Relaxed structures from a DFT study of these cases, among others:
- the reaction YBr2* + F* + HBr(g) → YBr3* + HF(g) at a top Y atom (originally bonded to 8 F) on YF3(010)
- the reaction YBr3* → Y vacancy + YBr3(g) at a top Y atom (originally bonded to 8 F) on YF3(010)
- the reaction Y* + 3 F* → Y vacancy + YF3(g) at a top Y atom (originally bonded to 8 F) on YF3(010)
- the reaction Y* + 3 F* + 3 HBr(g) → Y vacancy + YBr3(g) + 3 HF(g) at a top Y atom (originally bonded to 8 F) on YF3(010)
- the etch reaction YF3(s) + 3 HBr(g) → YBr3(g) + 3 HF(g) of bulk YF3 (Pnma)
- the reaction YBr2* + F* + SiBr4(g) → YBr3* + SiFBr3(g) at a top Y atom (originally bonded to 8 F) on YF3(010)
- the reaction Y* + 3 F* + 3 SiBr4(g) → Y vacancy + YBr3(g) + 3 SiFBr3(g) at a top Y atom (originally bonded to 8 F) on YF3(010)
- a top Y atom (originally bonded to 8 F) carrying 2 Br (the surface has 2 F fewer) on YF3(010)

They can include metastable forms and reference structures, such as a clean host or a free molecule. Learned potentials proposed many of the starting structures, and made any amorphous part.

A slab (Br3F105Y36), relaxed in r2SCAN+rVV10 with the first 36 atoms held:
144
Lattice="13.0249 0 0 4.3416 12.7437 0 0 0 30" pbc="T T F"
F 1.567 1.014 6
F 5.909 1.014 6
F 10.25 1.014 6
F 4.946 4.2 6
F 9.287 4.2 6
F 13.629 4.2 6
F 5.909 7.386 6
F 10.25 7.386 6
F 14.592 7.386 6
F 4.946 10.572 6
F 9.287 10.572 6
F 13.629 10.572 6
F 3.89 0.137 7.216
F 8.231 0.137 7.216
F 12.573 0.137 7.216
F 2.623 3.323 7.216
F 6.965 3.323 7.216
F 11.306 3.323 7.216
F 3.889 6.509 7.216
F 8.231 6.509 7.216
F 12.573 6.509 7.216
F 6.965 9.695 7.216
F 11.306 9.695 7.216
F 15.648 9.695 7.216
Y 4.694 2.387 7.258
Y 9.035 2.386 7.258
Y 13.377 2.387 7.258
Y 6.161 5.572 7.258
Y 10.502 5.572 7.258
Y 14.844 5.572 7.258
Y 4.694 8.758 7.258
Y 9.035 8.758 7.258
Y 13.377 8.758 7.258
Y 6.161 11.944 7.258
Y 10.502 11.944 7.258
Y 14.844 11.944 7.258
F 1.623 1.067 8.572
F 5.959 1.063 8.566
F 10.3 1.056 8.57
F 4.9 4.247 8.574
F 9.243 4.244 8.582
F 13.582 4.24 8.577
F 5.96 7.421 8.575
F 10.301 7.422 8.579
F 14.636 7.425 8.575
F 4.901 10.609 8.571
F 9.229 10.615 8.566
F 13.571 10.613 8.57
F 12.495 2.142 9.392
F 3.825 2.159 9.404
F 8.156 2.156 9.387
F 2.696 5.334 9.396
F 7.047 5.324 9.408
F 11.39 5.323 9.394
F 3.824 8.51 9.383
F 8.16 8.505 9.381
F 12.497 8.504 9.389
F 7.027 11.706 9.379
F 11.362 11.695 9.38
F 15.725 11.692 9.376
Y 2.462 0.844 10.685
Y 6.796 0.837 10.667
Y 11.138 0.808 10.678
F 1.78 3.05 10.694
F 10.47 3.031 10.708
F 6.143 3.063 10.708
Y 4.067 4.041 10.696
Y 8.414 4.02 10.711
Y 12.743 4.001 10.695
F 4.721 6.237 10.695
F 9.078 6.229 10.706
F 13.392 6.216 10.725
Y 6.808 7.197 10.694
Y 11.149 7.193 10.697
Y 15.482 7.221 10.688
F 6.159 9.413 10.69
F 10.472 9.409 10.693
F 14.827 9.42 10.665
Y 4.063 10.384 10.683
Y 8.379 10.393 10.66
Y 12.727 10.385 10.685
F 4.717 12.607 10.677
F 9.038 12.623 10.669
F 13.399 12.59 10.658
F 8.189 2.117 11.95
F 12.489 2.108 11.977
F 3.789 2.197 12.003
F 2.65 5.326 11.97
F 7.075 5.331 12.003
F 11.33 5.254 11.956
F 3.863 8.505 11.96
F 8.217 8.494 11.955
F 12.507 8.501 11.956
F 7.009 11.705 11.952
F 11.362 11.721 11.95
F 15.721 11.664 11.958
F 10.286 0.976 12.785
F 1.619 1.054 12.803
F 5.93 1.084 12.759
F 4.877 4.322 12.826
F 6.005 7.396 12.822
F 14.698 7.505 12.799
F 4.9 10.602 12.799
F 13.578 10.576 12.788
F 9.171 10.669 12.754
F 9.186 4.244 12.936
F 13.539 4.174 12.9
F 10.388 7.39 12.893
F 12.679 6.456 13.876
F 6.912 3.248 14.019
F 11.247 9.817 13.981
F 8.194 0.103 14.131
F 12.575 0.084 14.126
F 3.878 0.18 14.127
Y 8.974 2.257 14.092
Y 13.308 2.274 14.116
Y 4.678 2.441 14.114
F 11.17 3.203 14.092
Y 10.671 5.478 14.128
Y 14.877 5.627 14.084
Y 4.708 8.731 14.116
Y 13.269 8.728 14.138
Y 9.055 8.818 14.063
F 6.982 9.676 14.105
Y 6.187 11.911 14.105
Y 14.855 11.859 14.106
Y 10.45 11.994 14.075
Y 6.305 5.551 14.171
F 3.876 6.551 14.18
F 8.371 6.628 14.218
F 15.686 9.701 14.19
F 2.56 3.376 14.264
F 10.244 0.919 15.343
F 5.901 1.061 15.343
F 9.236 10.631 15.324
F 1.547 0.965 15.362
F 5.017 4.227 15.379
F 5.949 7.365 15.371
F 14.528 7.395 15.356
F 5.002 10.544 15.373
F 13.585 10.536 15.355
Br 13.188 4.331 16.118
Br 10.84 7.626 16.07
Br 8.957 4.246 16.153
